When La6Ag5Al (Cmmm) is calculated with PET-MAD-S 1.6 (machine-learned potential), the lowest optical phonon at the zone centre (negative if imaginary) is 21.63 cm⁻¹.
We ran MACE-MPA-0 (machine-learned potential) on tetragonal CaSbSr (#139) and found that its lowest optical phonon at the zone centre (negative if imaginary) is 59.75 cm⁻¹.
We ran PET-OMat-S (machine-learned potential) on tetragonal AsLa2P (#123) and found that its lowest optical phonon at the zone centre (negative if imaginary) is 79.31 cm⁻¹.
When tetragonal GaIn4Sc5 (#123) is calculated with DFT-PBEsol, the lowest optical phonon at the zone centre (negative if imaginary) is 48.05 cm⁻¹.